DFT results

HSE run on TiZrHf₂N₄ (No. 123) finished: density of states within about 0.4 eV of the Fermi energy = 0.310 states/eV per atom
HSE06+D3(BJ) run on Sb₆S₄Te₅ (No. 8), isolated sheet, 1 monolayer finished: calculated energy gap = 1.20 eV
HSE run on α-Ta₅Si₃ (No. 140), Sn_Ta center (11-fold site), x_Sn = 10% finished: density of states within about 0.4 eV of the Fermi energy = 0.307 states/eV per atom
r²SCAN+SOC run on Zr5TaCoGa2 (Cm), close pair (remark: doubtful: it includes the strain energy of another functional's geometry) finished: energy of the pair relative to the two isolated defects = 0.371 eV
MS-B86bl run on Sc₅SiS₄(110) slab (No. 87), slab thickness = 11.6 Å finished: workfunction = 2.41 eV
r²SCAN run on VMgO₃ (No. 63), In_Mg center, 1/6 substitution finished: calculated E_gap (HOMO-LUMO) = 0.364 eV
HISS+SOC run on La₂CaP(11-20) slab (No. 166), slab thickness = 4.0 Å finished: calculated energy gap = 0.00 eV
GAM run on ZnBaO₂(100) slab (No. 33), slab thickness = 15.8 Å finished: E_vac − E_VBM = 2.87 eV
r²SCAN run on SnGe₃SeTe₃ (No. 160), V_Te⁰ center (next to 6 Ge), 32-atom supercell, referenced to the pure elements finished: defect formation energy = 2.25 eV
r²SCAN run on Ba₅B₄O₁₀F₂ (No. 15), Ge_B center (site 2 of 2), 1/8 substitution finished: net spin magnetisation per cell = 1 μB, largest local spin magnetic moment μ_spin = 0.150 μB
optB86b-vdW run on Sn₆Ge₅Si (No. 156), Ga_Ge center (site 2 of 5), 1/15 substitution (remark: doubtful: it includes the strain energy of another functional's geometry) finished: substitution energy = -0.38 eV
GGA-PBEsol run on AlLa₅Se₈ (No. 82), V_La⁰ center (site 1 of 2), 28-atom supercell, referenced to the pure elements (remark: doubtful) finished: defect formation energy = 4.00 eV